When rosiaite-type MnSb$_{2}$O$_{6}$(11-20) (film 7.8 angstroms in thickness) is calculated with r2SCAN+rVV10 (remark: doubtful: it includes the strain energy of another functional's geometry), the surface energy is 1.68 J/m².
When a substitutional cadmium impurity at the mercury site in cubic Rb$_{2}$NaHgF$_{6}$ (Fm-3m) (site fraction 1/4) is calculated with r²SCAN (remark: doubtful: the cells may differ in a second way, such as a distortion that only some of them made, so their differences needn't come from the stated change), the substitution energy is -2.35 eV.
We ran mBEEF on a neutral indium-on-gallium antisite defect (site 2 of 2) in orthorhombic InGa$_{3}$As$_{2}$Sb$_{2}$ (Cmm2) (pure-element reservoirs, 32-atom supercell) (remark: doubtful: it includes the strain energy of another functional's geometry) and found that its formation energy is -0.10 eV.
We ran GGA-PBEsol on tetragonal RhNiP(100) (P4/nmm) (film 6.9 angstroms in thickness) and found that its work function is 4.97 eV.
When hexagonal SrPd$_{2}$Ga$_{3}$ (P6/mmm) is calculated with r²SCAN, the formation energy is -0.65 eV per atom.
We ran r2SCAN+rVV10 on a substitutional tin impurity at the magnesium site in tetragonal MgTi (P4/nmm) (site fraction 1/18) (remark: doubtful: it includes the strain energy of another functional's geometry) and found that its substitution energy is -0.67 eV.
We ran HSE on trigonal Ba$_{6}$As$_{4}$BiSb (P31m) and found that its energy of mixing from Ba3As2Bi and Ba3As2Sb in the P-62m structure is 0.717 meV/atom.
We ran GGA-PBEsol on P substituting for S in spinel CdCr2S4 (Fd-3m) (12.5% P) and found that its net spin moment of the cell is 11 μB and its largest spin moment on one atom is 2.845 μB.
We ran GGA-PBEsol on trigonal HfTaN$_{2}$(10-10) (P-3m1) (film 5.2 angstroms in thickness) and found that its computed band gap is 0.00 eV.
We ran GGA-PBEsol on a neutral phosphorus vacancy in rhombohedral Y$_{8}$GaP$_{3}$Se$_{4}$ (R-3m) (pure-element reservoirs, 32-atom supercell) and found that its formation energy is 4.01 eV.
We ran r2SCAN+rVV10 on tetragonal Ag$_{2}$AlBO$_{4}$(100) (I-4) (film 7.2 angstroms in thickness) and found that its ionization potential is 5.73 eV.
We ran rVV10 on a 2D sheet of triclinic H$_{3}$CdSI$_{3}$ (P1) (4-layer-thick film) and found that its mean electron effective mass is 0.39 electron masses.
When the (101) surface of BaFe2Si2 (I4/mmm) (11.4 Å film) is calculated with HISS, the work function is 3.92 eV.
When a neutral C interstitial in Ir5Co4 (I4/mmm) (27-atom cell) is calculated with r²SCAN (remark: not the ground state), the largest shift of a host atom is 0.109 Å.
We ran GGA-PBEsol on hexagonal BaPdAs(11-20) (P-6m2) (film 4.3 angstroms in thickness) and found that its work function is 3.53 eV.
We ran HSE on trigonal PtNi$_{5}$(10-10) (P-3m1) (film 6.6 angstroms in thickness) (remark: doubtful: it includes the strain energy of another functional's geometry) and found that its surface energy is 1.79 J/m².